DFT results

compound, symmetry, system, functional, remark, result, experiment
strontium palladium bromide (SrPdBr6), "R-3, no. 148", -, MS0, -, formation enthalpy -1.1 eV atom⁻¹, -
C9H4Cl3IO, "P-1, no. 2", external pressure of 3 GPa, LDA, doubtful, electron effective mass m* 2.11 m0, -
intermetallic Mg2Rh3Pt, "R-3m, no. 166", external pressure of 2.5 GPa, HSE, -, calculated band gap Eg 0.0 eV, -
Ga3Al2P4As, R3m, -, HSE, -, calculated minimum direct band gap 2.377 eV, -
Ga4SnSb2Te, "Fmm2, no. 42", ordered variant in Fmm2, HSE, -, calculated band gap Eg 0.3 eV, -
hafnium titanium selenide (Hf2TiSe6), "C2/m, no. 12", "ε = +1% along [010], all other strain components zero", rev-vdW-DF2, -, calculated band gap Eg 0.0 eV, -
intermetallic Au2AgIn, "I4/mmm, no. 139", -, GGA-PBEsol, -, K0 128 GPa, -
cerium iron nickel nitride (Ce2FeNiN), "P4/mmm, no. 123", -, MACE-MPA-0 (machine-learned potential), -, average volume per atom 18 Å³ per atom, -
intermetallic Mn3Pd5, "P2/m, no. 10", -, GGA-PBEsol, -, electronic density of states near the Fermi level (within about 0.4 eV) 0.544 states/eV per atom; max. atomic spin moment ms 3.817 Bohr magnetons, "Mn3Pd5 (orthorhombic, Cmmm): ordered moment = 3.4 μB (powder, for Mn, other of two inequivalent Mn sites, neutron diffraction)"
ScInO3, R-3, -, MACE-MPA-0 (machine-learned potential), -, average volume per atom 14 Å³ per atom, -
Hf4CN, "I-4m2, no. 119", -, MACE-MPA-0 (machine-learned potential), -, formation enthalpy -1.0 eV atom⁻¹, -
yttrium oxide (YO3), "Cmcm, no. 63", -, GGA-PBEsol, -, electronic density of states near the Fermi level (within about 0.2 eV) 0.157 states/eV per atom, -